Computed values

ScInSe2 [R-3m, #166], temperature: 600, bands: hse06, carriers: holes, doping: 19 by perturbation theory (r2SCAN) => ε∞ (AMSET input) 10.8
TlBaMg3V3O12 [C2/c, #15] by an optimally tuned hybrid (PBE-based) => optimally tuned short-range exact-exchange fraction 50.0 %, ⟨r²⟩ − ⟨r⟩² of the Wannier function used for tuning 2.51 Å²